Simulation summary

Crystal  Case  Theory  Remark  Zero-point-corrected log10 of the reverse reaction rate in s⁻¹ at 125 °C  Zero-point-corrected log10 of the reverse reaction rate in s⁻¹ at 400 °C
an O vacancy near the interface of HfO2/SiO2 on Si(110)  4.8 Å into the amorphous HfO2 from interface 2, the first interface of SiO2 with HfO2, total charge +1, reaction: H in the O vacancy → the vacancy + H on a nearby anion  HISS + transition-state theory with a kT/h prefactor  one path at one site in one model; the products have a lower arrangement; not checked against measurements  10.1  11.5